Task: estimate the PET-MAD, on structures that it relaxed and DFT didn't result for a (001)-oriented Zn3Pd4Ti surface [P2_1/m, monoclinic] (remark: on (001), C next to Pd, O to Zn).
Answer: dissociative adsorption barrier of gas-phase CO2 (MLIP, on MLIP-relaxed structures) 0.98 eV, ΔE‡(CO2* dissociation, MLIP//MLIP) 1.19 eV and CO2 dissociation TS energy from a machine-learning potential on structures it optimized 0.98 eV